First-principles data

## aqueous cleavage of the Si-As bond of Si(OH)3-AsH2 (a cluster model of arsenic-doped silicon) by HF2⁻, associative attack at 1 molar etchant, with 3 more water molecules included explicitly
PBE0-D3(BJ)/SMD//B3LYP-D4 results
remark: this method missed its lab check
largest free energy barrier at 25 °C measured from the reactants or any preceding minimum: 64.7 kJ mol⁻¹
lg(k/s⁻¹) per bond from Eyring theory at 25 °C and c(etchant) = 1 mol/L: 1.5

## the aqueous cleavage of the Si-N bond of Si(NH2)2F-NHSiH3 (a cluster model of silicon nitride) by OH⁻, 3 further explicit waters, etchant at 1 mol/L, associative path
ωB97M-V/SMD//B3LYP-D4 results
remark: this method missed its lab check; ωB97M-V's Si-N barriers are far below those from measured etch rates
largest free energy barrier at 25 °C measured from the reactants or any preceding minimum: 51.5 kJ mol⁻¹
lg(k/s⁻¹) per bond from Eyring theory at 25 °C and c(etchant) = 1 mol/L: 3.8
per-bond log_10(k_TST/L mol⁻¹ s⁻¹) at 25 °C in the dilute limit: 3.8

## aqueous oxidation of the Si-H bond of Si(SiH3)(PH2)(OH)-H (a cluster model of silicon with phosphorus) by H2O2, with 3 extra water molecules treated explicitly, 1 mol L⁻¹ etchant, oxidation via a multistep mechanism
r2SCAN-D4/SMD//B3LYP-D4 results
remark: this method missed its lab check
largest free energy barrier at 25 °C measured from the reactants or any preceding minimum: 65.3 kJ mol⁻¹
lg(k/s⁻¹) per bond from Eyring theory at 25 °C and c(etchant) = 1 mol/L: 1.3

## the aqueous cleavage of the Si-O bond of SiF3-OSiH3 (a cluster model of SiO2) by NH3, 3 further explicit waters, etchant at 1 mol/L, an alternative to the lowest path found, associative path
r2SCAN-D4/SMD//B3LYP-D4 results
remark: this method missed its lab check; rough, as a constrained structure stands in for a saddle
largest free energy barrier at 25 °C measured from the reactants or any preceding minimum: 84.7 kJ mol⁻¹

## the aqueous cleavage of the Si-O bond of Si(OSi(OH)3)(OH)2-OSi(OH)3 (a cluster model of SiO2) by water, 3 further explicit waters, in pure water, associative path
r2SCAN-D4/SMD//B3LYP-D4 results
remark: this method missed its lab check
largest free energy barrier at 25 °C measured from the reactants or any preceding minimum: 78.5 kJ mol⁻¹
log₁₀(k_TST/s⁻¹) per bond (pure H₂O, 25 °C): -1.0

## H3PO4 attack on a Si(OSiH3)2(OH)-OSiH3 cluster representing SiO2 with Si–O bond rupture in aqueous medium, with 3 extra explicit water molecules and 1 M etchant, via an associative route other than the lowest route identified
r2SCAN-D4/SMD//B3LYP-D4 results
remark: this method missed its lab check
largest free energy barrier at 25 °C measured from the reactants or any preceding minimum: 74.5 kJ mol⁻¹

## Si nitride Si-N scission by HF (Si(NH2)2F-NHSiH3 cluster, aqueous phase), with 3 extra explicit water molecules and 1 M etchant, via an associative route other than the lowest route identified
PBE0-D3(BJ)/SMD//B3LYP-D4 results
remark: this method missed its lab check; ωB97M-V's Si-N barriers are far below those from measured etch rates
largest free energy barrier at 25 °C measured from the reactants or any preceding minimum: 70.2 kJ mol⁻¹

## cleavage of the Ge–Si bond by aqueous F⁻ in the Ge(SiH3)(OH)2-SiH3 cluster model of SiGe, 2 additional explicit H₂O, etchant at 1 mol L⁻¹, alternative pathway (direct, no adduct) rather than the lowest found
ωB97M-V/SMD//B3LYP-D4 results
remark: this method missed its lab check; rough, as a constrained structure stands in for a saddle; ωB97M-V's barriers for Ge and SiGe are far above those from measured etch rates
largest free energy barrier at 25 °C measured from the reactants or any preceding minimum: 107.5 kJ mol⁻¹